Calculated properties

crystal, symmetry, system, method, remark, result
bare Ru(0001), -, "band of the umbrella of CH3 bonded to Si (one mode per cell) at the reacting site before the step Cl* + SiMe3* → SiMe3Cl (earlier: SiMe3Cl dissociates at its bond to Cl), 1.0 nm² cell", r2SCAN+rVV10, not checked against measurements, IR intensity per cell with the field normal to the surface 0.1 km/mol
bare Co(0001), -, "ordered monolayer of the sulfonic acid C18H38O3S (R-SO3H → RSO3* + ½ H2, R = octadecyl), 3.17 molecules per nm², 1 per cell", optB88-vdW on rev-vdW-DF2 geometries, this kind of calculation missed its lab check; such changes were mostly too negative; noisy by about 0.05 eV, change in work function after coating (Δφ) -0.09 eV
Mg at the Σ13 (320)[001] symmetric tilt grain boundary in fcc Cu, -, "substituting for Cu, 1.45 solute atoms per nm²", LAK + Landauer transport, the same calculation in r2SCAN missed its lab check on pure metals' clean boundaries; may not be converged, "solute-induced increase in specific grain boundary resistance 0.013 fΩ m²; areal resistance 0.133 fΩ m²; ⟨R⟩, average electron reflection probability 13.4 %; area-normalized Landauer conductance 1.007 ×10¹⁵ S/m²"
bare Mo(110) versus amorphous Si3N4 with 4.3 NH2 and 4.3 NH per nm², -, "initial uptake of tricarbonyl(cycloheptatriene)molybdenum after the inhibitor aniline (100 Pa; a layer with a one-molecule gap in each cell wherever it stays), precursor at 10 Pa", transition-state theory on optB88-vdW//r2SCAN+rVV10 (no better than guessing on published processes), "r2SCAN+rVV10 missed its lab check on sticking probabilities; first steps on ideal surfaces, not a film's selectivity; one patch of a glass that a learned potential made; the slab has a lower form; this approach missed its lab check on selectivity; uptake on Mo(110) may be too high", log10 uptake rate on Mo(110) minus log10 uptake rate on Si3N4 at 150 °C 12.3; log10 uptake rate on Mo(110) minus log10 uptake rate on Si3N4 at 250 °C 11.0; log10 uptake rate on Mo(110) minus log10 uptake rate on Si3N4 at 350 °C 10.1
Al substituting for Ga near the a-Al2O3/a-InGaZnO4 interface, -, "in the amorphous InGaZnO4, 2.2 Å away from interface 1", TASK, one site in one model; one charge is only metastable; includes a wider rearrangement of the stack; the same calculation in HSE06 missed its lab check, "ε(+1/0) − E_VBM, a-InGaZnO4 -0.32 eV"
amorphous Al2O3 with 7.2 OH per nm², -, "Mo(CO)6 adsorbed on a full inhibitor layer of ethanethiol (bound by EtSH + OH* → C2H5S* + H2O; 4.5 per nm²), less one molecule per cell,, 1.11 nm² cell", rev-vdW-DF2//r2SCAN+rVV10, not checked against measurements; one patch of a glass that a learned potential made; the slab has a lower form, non-dissociative adsorption energy (negative if bound) -0.57 eV
zinc-blende SiGe, F-43m, "Cu on Si's site, an ordered alloy, in its lowest form at each charge", HSE, the spin is unsure; not checked against measurements, lowest eigenvalue of the elastic dipole tensor in charge state 0 (positive for lattice expansion) -2.8 eV; intermediate eigenvalue of the elastic dipole tensor in charge state 0 (positive for lattice expansion) 0.2 eV; maximum eigenvalue of the elastic dipole tensor P_ij for q = 0 (positive = expansive) 2.4 eV
gaseous RhH3⁺, -, "doublet, rearranged, cation of: rhodium trihydride", ωB97X-D3(BJ), -, smallest Rh–H separation 1.497 Å
Si(001) surface with a 2×1 surface unit cell and H termination, -, "reaction SiHCl(g) + H* → SiH2Cl* (insertion in a surface bond) at a surface Si atom, A = 2.36 nm² per surface cell", RPBE//r2SCAN+rVV10, not checked against measurements, "transition-state energy relative to the adsorbed state 0.00 eV; apparent barrier referenced to separated reactants -0.11 eV; E_a,rev 1.75 eV"
Al, Fm-3m, "cleavage through a sheet of Ge on Al sites in the (111) plane, 3.63 Ge per nm² or 1 per 4 primitive cells of the plane, neutral cell, cut between atomic planes 2.30 Å apart", PBEsol on rescaled r2SCAN geometries, not checked against measurements, Griffith work of fracture after relaxation (both fracture surfaces together) 1.783 J m⁻²
amorphous HfO2 with 6.7 OH per nm², -, "reaction GaMe3 → GaMe2* + Me* (GaMe3 = trimethylgallium), 1.19 nm² cell, gas at 10 Pa", transition-state theory on ωB97M-V//r2SCAN+rVV10, r2SCAN+rVV10 missed its lab check on sticking probabilities; one patch of a glass that a learned potential made; with estimated vibrations, "log10 of the first-order rate constant for reaction of the adsorbed species, in s⁻¹, at 250 °C 5.8"
amorphous In-Ga-Zn-O (In:Ga:Zn = 3:1:2), -, "Ga atom (with a share of the trapped electrons; neighbours O at 1.82, 1.94 and 1.96 Å; nearest metal Zn at 2.42 Å; 1.76 Å from the defect) at an O vacancy (charge 0; the missing O was bonded to 1 In, 1 Ga and 2 Zn; nearest metals Ga at 1.8 Å, Zn at 1.9 Å, Zn at 2.4 Å, In at 2.5 Å and In at 3.4 Å)", LAK ΔSCF on r2SCAN geometries, not checked against measurements; a learned potential made the glass, "Ga 2p chemical shift in binding energy, referenced to the average of all Ga sites in the defect-free film -0.58 eV"
underdense amorphous InGaZnO4 of density 4.75 g/cm³, -, "Ga atom (neighbours O at 1.82, 1.83 and 1.84 Å; H at 1.67 Å; nearest metal Ga at 3.18 Å; 1.67 Å from the defect) at an O vacancy holding one H (charge +1; as H on metal; the missing O was bonded to 2 In and 1 Ga; nearest metals Ga at 1.9 Å, In at 2.1 Å, In at 2.5 Å, Ga at 3.3 Å and In at 3.7 Å)", HSE06 on r2SCAN geometries, such values missed their lab check; a learned potential made the glass, ⁷¹Ga NMR quadrupolar coupling parameter C_Q 19.8 MHz; asymmetry η_Q of the quadrupole coupling tensor 0.34
P substituting for Co at the coincidence interface of Si-terminated CoSi2(111) with Ru(0001), -, "one solute per 0.86 nm² of interface, lattice-matched at 7:13 surface cells with a 5.2° twist, mismatch strain of 2% and 2% taken up by Ru", GGA-PBEsol, "the same calculation in r2SCAN missed its lab check; an idealized interface, with no sites tried inside the Ru; the conductor would break within itself first", "Δ(2γ_int) per solute atom in the Rice-Wang model, solute on the CoSi2 fracture surface (negative = embrittling) -0.83 eV"
bcc Mo Σ5 (310)[001] symmetrical tilt grain boundary with Ta impurity, -, solute concentration at the boundary of 1 atom/0.78 nm², GGA-PBEsol, the same calculation in r2SCAN missed its lab check, "E_seg at the most favorable segregation site, relative to a substitutional site in bulk Mo (negative if bound) 0.01 eV"
In2O3 with an amorphous structure, -, "In atom (bonded to 6 O; 3.11 Å from the defect) at interstitial H (charge -1; as H on metal; nearest metals In at 1.9 Å, In at 2.0 Å, In at 2.8 Å, In at 2.8 Å and In at 3.1 Å)", HSE06 on r2SCAN geometries, "such values missed their lab check, which had only other elements; a learned potential made the glass; usually not the lowest form at this charge; includes a lasting rearrangement of the glass", ¹¹⁵In NMR quadrupolar coupling parameter C_Q 153 MHz